CaO6Pd3Sr2 (0 1 0) [Fmmm]; r2SCAN; surface energy σ: 1.09 J/m2
O32RhV8Y7 (0 0 1) [I-4]; r2SCAN; surface energy σ: 0.55 J/m2
double perovskite Ba2MoNiO6 (1 1 0); r²SCAN+U+rVV10; surface energy σ: 1.26 J/m2
ordered Mg0.8Zn0.2O (1 0 1) [C2/m]; r2SCAN; surface energy σ: 1.04 J/m2